Simulation summary

reaction Ru(dmpd)2* → Ru(CH3C(CH)CHC(CH2)CH3)(dmpd)* + H* on Ru(0001) precovered with 7.5 O per nm², 1.59 nm² cell, dmpd: 2,4-dimethylpentadienyl
functional: harmonic transition-state theory on rev-vdW-DF2
remark: this method missed its lab check on clean surfaces' barriers; any barrier to entering the layer is left out; may be too fast, as any rise to the separated fragments isn't counted
log10 of the reaction probability per collision from the gas (300 °C, if the layer doesn't block it): 0.0

reaction Ir(cod)(Cp)* → Ir(Cp)* + cod* on Ir(111) precovered with 1.2 (Cp) per nm², 1.61 nm² cell, cod: 1,5-cyclooctadiene
functional: harmonic transition-state theory on RPBE//rev-vdW-DF2
remark: a stray imaginary mode, so a lower structure may lie near; DFT didn't follow the whole path; may be too fast, as any rise to the separated fragments isn't counted
log10 of the reaction probability per collision from the gas (300 °C, if the layer doesn't block it): -32.3

the reaction CH3CH(CH3)OH* → CH3CH(CH3)O* + H* on Rh(111) precovered with 1.9 acac per nm², 1.57 nm² cell, acac: acetylacetonate
functional: harmonic transition-state theory on r2SCAN+rVV10//rev-vdW-DF2
remark: the same calculation in rev-vdW-DF2 missed its lab check on clean surfaces' barriers; the barrier may be too high, as the path starts above the reactants' lowest state; any barrier to entering the layer is left out; the slab's lower magnetic state isn't used; may be too fast, as any rise to the separated fragments isn't counted
log10 of the reaction probability per collision from the gas (300 °C, if the layer doesn't block it): -1.7

reaction Ni(CH2CHCH2)(Cp)* → Ni(CH2CHCH2)* + (Cp)* on Ni/Si-terminated NiSi(111) precovered with 2.6 N(CH3)2 per nm², surface cell area 1.16 nm²
functional: harmonic transition-state theory on r2SCAN+rVV10//rev-vdW-DF2
remark: the same calculation in rev-vdW-DF2 missed its lab check on clean surfaces' barriers; the barrier may be too high, as the path starts above the reactants' lowest state; the layer rearranges into a higher form than its reference, and a lower one may exist; any barrier to entering the layer is left out; may be too fast, as any rise to the separated fragments isn't counted
log10 of the reaction probability per collision from the gas (300 °C, if the layer doesn't block it): -0.9

the reaction Nb(CH3)3Cl2* → Nb(CH3)2Cl2* + CH3* on Si-terminated NbSi2(10-12) precovered with 5.2 I per nm², 1.53 nm² cell
functional: harmonic transition-state theory on RPBE//rev-vdW-DF2
remark: the layer rearranges into a higher form than its reference, and a lower one may exist; may be too fast, as any rise to the separated fragments isn't counted
log10 of the reaction probability per collision from the gas (300 °C, if the layer doesn't block it): -47.1

reaction AlH3(N(CH3)3)* → AlH2(N(CH3)3)* + H* on Al-terminated Al3Ta(110) precovered with 8.6 CH3O per nm², surface cell area 1.4 nm²
functional: harmonic transition-state theory on RPBE//rev-vdW-DF2
remark: the layer has a lower arrangement that the search missed; the surface itself rearranges; the layer rearranges into a higher form than its reference, and a lower one may exist; any barrier to entering the layer is left out; only an estimate, as no saddle converged; may be too fast, as any rise to the separated fragments isn't counted
log10 of the reaction probability per collision from the gas (300 °C, if the layer doesn't block it): -20.3

splitting of surface-bound Si2H6 into adsorbed SiH3SiH2 and one hydrogen adatom on the silicon-terminated (112) face of tetragonal WSi2 precovered with 16.9 fluorine atoms per square nanometer, surface cell area 1.24 nm²
functional: harmonic transition-state theory on rev-vdW-DF2
remark: this method missed its lab check on clean surfaces' barriers; the layer has a lower arrangement that the search missed; the surface itself rearranges; counts from the reactant's rearranged layer; the top may be too high, as its layer is in a higher form than the reactant's; may include a further rebuilding of the surface
log10 of the reaction probability per collision from the gas (300 °C, if the layer doesn't block it): -14.8

CH3CH(CH3)OH(ads) → CH3CH(CH2)OH(ads) + H(ads) on Mo(110) at a PF3 precoverage of 3.6 nm⁻², surface cell area 1.12 nm²
functional: harmonic transition-state theory on rev-vdW-DF2
remark: this method missed its lab check on clean surfaces' barriers; any barrier to entering the layer is left out; may be too fast, as any rise to the separated fragments isn't counted
log10 of the reaction probability per collision from the gas (300 °C, if the layer doesn't block it): 0.0

Ni(PF3)4* → Ni(PF3)3* + PF3* step on a mixed Al/Ni-terminated NiAl(110) slab carrying 11.0 co-adsorbed H per nm², surface cell area 1.64 nm²
functional: harmonic transition-state theory on RPBE//rev-vdW-DF2
remark: may be too fast, as any rise to the separated fragments isn't counted
log10 of the reaction probability per collision from the gas (300 °C, if the layer doesn't block it): -17.0

the reaction Si2Cl6* → SiCl2SiCl3* + Cl* on Si-terminated CoSi2(111) precovered with 16.1 Si per nm², 1.12 nm² cell
functional: harmonic transition-state theory on RPBE//rev-vdW-DF2
remark: may be too fast, as any rise to the separated fragments isn't counted
log10 of the reaction probability per collision from the gas (300 °C): -19.3

the reaction Si2H6* → SiH3SiH2* + H* on Ru/Si-terminated CsCl-type RuSi(110) precovered with 2.1 tmm per nm², 0.97 nm² cell, tmm: trimethylenemethane
functional: harmonic transition-state theory on RPBE//rev-vdW-DF2
log10 of the reaction probability per collision from the gas (300 °C, if the layer doesn't block it): 0.0

the reaction SiH3Cl* → SiH3* + Cl* on Si-terminated tetragonal MoSi2(112) precovered with 8.1 Cl per nm², 1.24 nm² cell
functional: harmonic transition-state theory on optB88-vdW//rev-vdW-DF2
remark: the same calculation in rev-vdW-DF2 missed its lab check on clean surfaces' barriers; the layer has a lower arrangement that the search missed; the surface itself rearranges; may include a further rebuilding of the surface
log10 of the reaction probability per collision from the gas (300 °C, if the layer doesn't block it): -22.3

dissociation step Ru(CO)5(a) → Ru(CO)4(a) + CO(a) on the Al-terminated RuAl(100) slab with extra Al preadsorbed at an areal density of 14.9 nm⁻², surface cell area 1.61 nm²
functional: harmonic transition-state theory on r2SCAN+rVV10//rev-vdW-DF2
remark: the same calculation in rev-vdW-DF2 missed its lab check on clean surfaces' barriers; the surface itself rearranges; the layer is metastable; may be too fast, as any rise to the separated fragments isn't counted; further bonds break past the saddle
log10 of the reaction probability per collision from the gas (300 °C): 0.0

reaction Cu(iPr-amd)* → Cu(CH3CH(CH2)NC(CH3)NCH(CH3)CH3)* + H* on Al-terminated θ-CuAl2(001) precovered with 2.7 CH3CH(CH2)CH3 per nm², 1.83 nm² cell, iPr-amd: N,N'-diisopropylacetamidinate
functional: harmonic transition-state theory on RPBE//rev-vdW-DF2
remark: the surface itself rearranges; counts from the reactant's rearranged layer; the search may have missed a lower arrangement of the layer; may be too fast, as any rise to the separated fragments isn't counted
log10 of the reaction probability per collision from the gas (300 °C, if the layer doesn't block it): -8.4